| Crystal | Case | Method | Remark | Outward kinetic energy left to the Cu once it has escaped (estimated after a recoil of 5.57 eV) [eV] |
|---|---|---|---|---|
| clean Cu(111) + 4.6 F/nm² | recoil ejection of Cu from the surface, Cu launched straight out along the surface normal, 9×Cu-Cu + 1×Cu-F bonds, 1.45 Å under the highest atom, A = 0.66 nm², T = 0 K | r2SCAN molecular dynamics | not checked against measurements; may be off, as the trajectory didn't conserve energy well | 0.09 |